Calculated properties

SrMg2Bi2 (space group P-3m1, trigonal), -2.4% uniaxial strain parallel to [11-20] | PET-OMAD-S+D3(BJ) (machine-learned potential) | energy relative to the unstrained cell 3.028 meV/atom | uniaxial stress, positive in tension -1.346 GPa